- baddeleyite-type HfO2, pair made of Ta replacing Hf and N replacing O, O sublattice position coordinated by 4 Hf atoms, mean separation 2.20 Å, total spin magnetization 1 μB (charge state -1), 2 μB (charge state -2): DFT (r2SCAN) (remark: the pair isn't bound at some charges; one charge would lose its carrier to a band; the host also self-traps holes; such energies were too low in their lab check) vertical emission energy if radiative (hole capture at charge -2) 4.01 eV
- gaseous InH2(NHtBu), name: (tert-butylamido)dihydridoindium: binary-encounter-Bethe (BEB) theory on G0W0 levels//ωB97X-D3(BJ) (remark: not checked against measurements) electron energy at the peak of the ionization cross section 73 eV
- m-ZrO2, pair made of F replacing O and F replacing O, charge +1, spin 1/2, on the O site with 3 Zr at a mean 2.09 Å and the O site with 3 Zr at a mean 2.09 Å, about C1 symmetry, nucleus: F with 3 Zr at 2.15 to 2.29 Å, part of the defect, 2.21 Å from the atom with the most spin: hybrid DFT (HSE06) net spin on the atom (in its Voronoi cell) 0.046 electrons, net p spin on the atom (in its PAW sphere) 0.007 electrons
- the aqueous cleavage of the In-As bond of In(OH)2(H2O)-AsH2 (a cluster model of InAs) by HF, 2 further explicit waters, etchant at 1 mol/L, a path on which the metal first binds the new group: ωB97M-V/C-PCM//B3LYP-D4 (remark: this method missed its lab check; the change with temperature is unreliable; the metal has fewer neighbors than in many solids, so may react far more easily than its film; the metal may hold too few waters; ωB97M-V's barriers on metals are below measured ones) log10 of the Eyring rate per bond in s⁻¹ (80 °C, 1 mol/L of etchant) -4.9
- bare β-Mo2N(001), ordered monolayer of the thiol C18H38S (R-SH → RS* + ½ H2, R = octadecyl), 5.54 molecules per nm², 1 per cell: rev-vdW-DF2 (remark: this kind of calculation missed its lab check; r2SCAN+rVV10's magnetism here may be an artefact; such changes were mostly too negative) change in work function on coating -0.72 eV
- non-crystalline GaF3, ligand transfer F* + Sn(acac)2 → acac* + SnF(acac), which hands acac to a top Ga atom (originally bonded to 5 F), 1.39 nm² supercell: HSE06-D3(BJ)//r2SCAN+rVV10 (remark: not checked against measurements; one site of one small amorphous model) adsorption energy before reaction (negative if bound) -1.67 eV, reaction energy (from the separated reactants to the separated products) -1.17 eV, reaction energy (from the separated reactants to the adsorbed products, before desorption) -2.13 eV, desorption energy of the gaseous product 0.97 eV
- Mn5 supported on trimethylsilylated α-cristobalite SiO2(101) with OSiMe3 and OH surface densities of 2.4 and 2.4 nm⁻², respectively, lowest-lying isomer found, unreacted with the support: DFT (PBEsol) (remark: the same calculation in r2SCAN+rVV10 missed its lab check; may include a change of the surface itself; an atom lies within the surface; rests on an intact structure that is metastable against reacting with the surface) binding energy per atom against free atoms (positive if bound) 1.75 eV, energy to split into adsorbed clusters of 3 and 2 atoms 3.63 eV
- low-density a-InGaZnO4 (ρ = 5.53 g/cm³), Ga atom (bonded to 5 O; 2.89 Å from the defect) at interstitial H (charge +1; as a hydroxyl; nearest metals In at 2.5 Å, In at 2.6 Å, Ga at 2.9 Å, In at 3.2 Å and In at 3.5 Å): HSE06 on r2SCAN geometries (remark: such values missed their lab check; a learned potential made the glass) quadrupole coupling C_Q of ⁷¹Ga 5.9 MHz